First-principles data

K2Au4AsPSe8 (P222) / PBE0 (remark: doubtful: it includes the strain energy of another functional's geometry) / energy of mixing from KAu2PSe4 and KAu2AsSe4 in the I222 structure: 0.164 meV/atom